{"formula": "pristine (100) surface of TiN", "case": "reaction LaCp3 → C15H14La* + H* (by C-H scission, on the surface's metal atoms; LaCp3 = tris(cyclopentadienyl)lanthanum), surface cell area 1.16 nm²", "xc": "optB88-vdW//r²SCAN+rVV10", "remark": "not checked against measurements", "adsorbed-product state energy with respect to the isolated reactants [eV]": -1.23}
{"formula": "amorphous Al2O3 with 7.2 OH per 100 Å² of surface", "case": "reaction O-H* + MoCl5 → O-MoCl4* + HCl at a full inhibitor layer of (dimethylamino)dimethyl(3,3,3-trifluoropropyl)silane (bound by SiMe2(C2H4CF3)(NMe2) + H* → SiC5H10F3* + C2H7N; 1.8 per nm²), 1.11 nm² slab cell, gas phase at 10 Pa", "xc": "transition-state theory on r²SCAN+rVV10", "remark": "not checked against measurements; an unconfirmed saddle; one patch of a glass that a learned potential made; the slab has a lower form; with estimated vibrations", "activation energy for reaction out of the adsorbed state from the Arrhenius equation at 400 °C [eV]": 1.17, "log10 of the attempt frequency for reaction from the adsorbed state in s⁻¹ at 400 °C": 13.8, "log10 of the back-reaction rate constant in s⁻¹ at 400 °C": 6.0, "log10 of the reactive uptake coefficient at 400 °C": -8.3}
{"formula": "a-TiO2 (4.1 OH/nm²) after the reaction O-H* + Mo(NMe2)4 → O-Mo(NMe2)3* + HNMe2", "case": "H2 adsorbed, surface cell area 1.46 nm²", "xc": "transition-state theory on r²SCAN+rVV10", "remark": "not checked against measurements; one patch of a glass that a learned potential made; the precursor's own reaction is doubtful", "log10 of the attempt frequency for molecular desorption in s⁻¹ at 250 °C": 12.4, "log10 of the rate coefficient for molecular desorption in s⁻¹ at 150 °C": 12.8, "log10 of the rate coefficient for molecular desorption in s⁻¹ at 250 °C": 12.8, "log10 of the rate coefficient for molecular desorption in s⁻¹ at 350 °C": 12.7, "log10 of the rate coefficient for molecular desorption in s⁻¹ at 450 °C": 12.6}
{"formula": "amorphous SiO2 with 4.1 OH per 100 Å² of surface", "case": "reaction [C6H5O]* + MoCl5 → Cl* + [C6H5O]MoCl4 at a full inhibitor layer of phenol (bound by phenol + OH* → C6H5O* + H2O; 4.1 per nm²), surface cell area 1.45 nm²", "xc": "r²SCAN+rVV10", "remark": "one patch of a glass that a learned potential made; the slab has a lower form", "interatomic distance between the reacting molybdenum and oxygen atoms at the transition state [angstrom]": 2.02, "interatomic distance between the reacting chlorine and silicon atoms at the transition state [angstrom]": 2.17, "interatomic distance between the reacting molybdenum and chlorine atoms at the transition state [angstrom]": 2.53, "interatomic distance between the reacting oxygen and silicon atoms at the transition state [angstrom]": 2.28}
{"formula": "Cu(111) (clean surface)", "case": "reaction [C5H7O2]* + Ru(tmm)(CO)3 → [C5H7O2]Ru(tmm)(CO)2* + CO (Ru(tmm)(CO)3 = tricarbonyl(trimethylenemethane)ruthenium) at a full inhibitor layer of acetylacetone (enol) (bound by Hacac → C5H7O2* + ½ H2; 2.7 per nm²), 1.48 nm² slab cell, gas phase at 10 Pa", "xc": "transition-state theory on rev-vdW-DF2//r²SCAN+rVV10", "remark": "not checked against measurements; from a constrained structure, not a true saddle; with estimated vibrations", "log10 of the surface reaction rate constant relative to the adsorbed state, k in s⁻¹, T = 250 °C": -6.6}
{"formula": "amorphous HfO2 with 6.7 OH per 100 Å² of surface", "case": "HfCl4 adsorbed on a full inhibitor layer of CF3C2H4SH (bound by CF3C2H4SH + OH* → C3H4SF3* + H2O; 3.3 per nm²), less one molecule per cell,, 1.19 nm² slab cell, gas phase at 10 Pa", "xc": "transition-state theory on HSE06-D3(BJ)//r²SCAN+rVV10", "remark": "not checked against measurements; one patch of a glass that a learned potential made; with estimated vibrations", "log10(θ) at adsorption-desorption equilibrium for the intact molecule, 250 °C, reactions ignored": 0.0}
{"formula": "dimerized Ge(100)-(2×1) surface saturated with one H atom per dimer atom", "case": "reaction HfCl4 → HfCl3* + Cl*, surface cell area 1.28 nm²", "xc": "r²SCAN+rVV10", "remark": "this method missed its lab check on barriers", "activation barrier from the adsorbed state [eV]": 1.69, "apparent barrier (transition state vs. separated reactants) [eV]": 1.14}
{"formula": "amorphous MoO3 with 4.1 OH per nm² (a model of molybdenum's native oxide), carrying the product of O-H* + Ru(C6H6)(chd) → O-Ru(C6H6)(chd·H)*", "case": "H2 adsorbed, 1.46 nm² cell", "xc": "r²SCAN+rVV10", "remark": "not checked against measurements; one patch of a glass that a learned potential made; the precursor's own reaction is doubtful", "E_ads of the molecule (negative = bound) [eV]": -0.13}
{"formula": "bare Rh(111)", "case": "tricarbonyl(trimethylenemethane)ruthenium adsorbed on a full inhibitor layer of aniline (bound by aniline → C6H6N* + ½ H2; 3.0 per nm²), 0.99 nm² cell", "xc": "transition-state theory on r²SCAN+rVV10", "remark": "not checked against measurements; r2SCAN+rVV10's magnetism here may be an artefact; with estimated vibrations", "activation energy for molecular desorption from the Arrhenius equation at 250 °C [eV]": 0.69, "log10 of the attempt frequency for molecular desorption in s⁻¹ at 250 °C": 17.6, "log10 of the rate coefficient for molecular desorption in s⁻¹ at 150 °C": 9.3, "log10 of the rate coefficient for molecular desorption in s⁻¹ at 250 °C": 10.9, "log10 of the rate coefficient for molecular desorption in s⁻¹ at 350 °C": 12.0}
{"formula": "bare Ru(0001)", "case": "reaction C4H11OSi* → CH2* + C3H9OSi* at a full inhibitor layer of methoxytrimethylsilane (bound by SiMe3(OMe) → SiC4H11O* + ½ H2; 2.5 per nm²), 1.57 nm² cell", "xc": "transition-state theory on optB88-vdW//r²SCAN+rVV10", "remark": "r2SCAN+rVV10 missed its lab check on layers' densities and losses; an unconfirmed saddle; some of the layer's molecules broke further as it was packed; the products may lie far above their lowest places; with estimated vibrations", "log10 of the back-reaction rate constant in s⁻¹ at 250 °C": 6.5}
{"formula": "Si0.5Ge0.5(100)-(2×1) with the dangling bond of each dimer atom saturated by one H", "case": "reaction RuCp2 → Ru(C5H5)* + C5H5* (RuCp2 = bis(cyclopentadienyl)ruthenium), surface cell area 1.22 nm²", "xc": "r²SCAN+rVV10", "remark": "not checked against measurements; one random arrangement of the alloy; other bonds change too", "ΔE_rxn (separated reactants → adsorbed products, surface annealed) [eV]": 1.52}
{"formula": "amorphous WO3 with 4.1 × 10¹⁴ OH/cm² (model of W native oxide)", "case": "H2 adsorbed on a full inhibitor layer of trimethoxy(propyl)silane (bound by Si(nPr)(OMe)3 + H* → SiC5H13O2* + CH4O; 2.0 per nm²), surface cell area 1.46 nm²", "xc": "HSE06-D3(BJ)//r²SCAN+rVV10", "remark": "r2SCAN+rVV10 missed its lab check on layers' densities and losses; one patch of a glass that a learned potential made", "E_ads of the molecule (negative = bound) [eV]": -0.07}
{"formula": "La2O3(0001) (hexagonal, hydroxylated, 10.0 OH/nm²)", "case": "bis(ethylcyclopentadienyl)ruthenium adsorbed, surface cell area 1.20 nm²", "xc": "transition-state theory on ωB97M-V//r²SCAN+rVV10", "remark": "not checked against measurements; the slab has a lower form; the surface has many forms, and lower ones may exist", "activation energy for molecular desorption from the Arrhenius equation at 250 °C [eV]": 0.92, "log10 of the rate coefficient for molecular desorption in s⁻¹ at 150 °C": 6.7, "log10 of the rate coefficient for molecular desorption in s⁻¹ at 250 °C": 8.8, "log10 of the rate coefficient for molecular desorption in s⁻¹ at 350 °C": 10.2, "log10 of the rate coefficient for molecular desorption in s⁻¹ at 450 °C": 11.2}
{"formula": "β-Si3N4(0001) with 6.0 OH and 6.0 NH per nm², carrying the product of O-H* + Mo(NtBu)2(NMe2)2 → O-Mo(NtBu)2(NMe2)* + HNMe2", "case": "reaction Mo(NtBu)2(NMe2)* + H2 → MoH(NtBu)2* + HNMe2, 1.50 nm² slab cell, gas phase at 10 Pa", "xc": "transition-state theory on HSE06-D3(BJ)//r²SCAN+rVV10", "remark": "not checked against measurements; the adsorbed and transition states count from slightly different forms of the surface; the precursor's own reaction is doubtful; the reference surface relaxed to a lower form; the slab has a lower form", "activation energy for reaction out of the adsorbed state from the Arrhenius equation at 250 °C [eV]": 1.50, "log10 of the surface reaction rate constant relative to the adsorbed state, k in s⁻¹, T = 250 °C": -4.0}
{"formula": "hydroxylated monoclinic ZrO2(-111), with 4.5 bridging OH per nm², carrying the product of Ru(acac)2(CO)2 → Ru(acac)(CO)2* + acac*", "case": "reaction Ru(acac)(CO)2* + H2 → RuH(CO)2* + Hacac, 1.33 nm² slab cell, gas phase at 10 Pa", "xc": "transition-state theory on rev-vdW-DF2//r²SCAN+rVV10", "remark": "not checked against measurements; a higher saddle may lie on the way; the precursor's own reaction is doubtful", "log10 of the net rate per site in s⁻¹ at 150 °C, for this reaction in the absence of competing ones": -13.0, "log10 of the net rate per site in s⁻¹ at 250 °C, for this reaction in the absence of competing ones": -10.0, "log10 of the net rate per site in s⁻¹ at 350 °C, for this reaction in the absence of competing ones": -8.0, "log10 of the net rate per site in s⁻¹ at 450 °C, for this reaction in the absence of competing ones": -6.5}
{"formula": "W(110) (clean surface)", "case": "reaction Si(OH)(OtBu)3 → Si(OtBu)3* + OH* (Si(OH)(OtBu)3 = tris(tert-butoxy)(hydroxy)silane) at a full inhibitor layer of (dimethylamino)trimethylsilane (bound by SiMe3(NMe2) → SiC5H14N* + ½ H2; 2.0 per nm²), 1.48 nm² slab cell, gas phase at 10 Pa", "xc": "transition-state theory on r²SCAN+rVV10", "remark": "not checked against measurements; an unconfirmed saddle; its electronic state is in doubt; with estimated vibrations", "activation energy for reaction out of the adsorbed state from the Arrhenius equation at 250 °C [eV]": 3.18, "log10 of the attempt frequency for reaction from the adsorbed state in s⁻¹ at 250 °C": 11.5, "log10 of the surface reaction rate constant relative to the adsorbed state, k in s⁻¹, T = 250 °C": -19.2, "log10 of the reactive uptake coefficient at 250 °C": -31.7}